Crystal  System  Functional  Remark  2D density of Hf(film)···Pt(electrode) close contacts [per nm²]  Closest Hf(film)···Pt(electrode) contact [Å]  Mean interfacial bond length between film Hf and electrode Pt [Å]  2D density of Zr(film)···Pt(electrode) close contacts [per nm²]  Closest Zr(film)···Pt(electrode) contact [Å]  Mean interfacial bond length between film Zr and electrode Pt [Å]
a shorted capacitor of polar (Pca21) Hf0.5Zr0.5O2 (111) between Pt(111) electrodes  6 cation planes thick, ordered alloy, fcc Pt strained to fit the film, abrupt single-domain model, polarization counted from cubic fluorite, with 1/2 O removed and 1/2 N added for each outermost cation at its top interface, polarized toward the top interface, at the interface that the polarization points toward  r2SCAN+rVV10  not checked against measurements; an electrode reconstructed  15.5  2.73  3.31  13.3  2.91  3.16